Calculated properties

Sb2 Te3, Te knock-on, tetradymite-type (R-3m), 6-fold Sb coordination of the PKA, 140 atoms, 0 K, r2SCAN+rVV10 lattice constants, PKA launched ~3° from the bond vector to one neighbour, 3° from the nearest PKA→neighbour bond vector, polar angle 132° from c, passing 0.2 Å from the Sb atom 3.2 Å along its path, one run with E_PKA = 9.09 eV by HSE06 on r2SCAN geometries (remark: not checked against measurements) -> stored energy of the relaxed damage 0.96 eV